DFT results

According to DFT-PBEsol, InSc4N5 (indium scandium nitride) (I4/m) ((001)-plane biaxial strain: -1.5%) has a m_h* (harmonic average over directions) of 0.445 m0, a strain energy per atom of 7.337 meV per atom and a half-trace of the in-plane stress tensor (compression negative) of -6.915 GPa.
At the mBEEF level, NaAlSe2 (I-42d) (remark: doubtful: it relaxed to a cell whose proportions differ from the given one's by over 8%) shows a m_h* (harmonic average over directions) of 0.730 m0.
According to rSCAN, Ba2 Bi1 Sb3 Se8 (Cm) has a m_h* (harmonic average over directions) of 0.587 m0.
At the DFT-PBEsol level, RbNaZnO2 (rubidium sodium zinc oxide) (C2/c) shows a m_h* (harmonic average over directions) of 1.418 m0.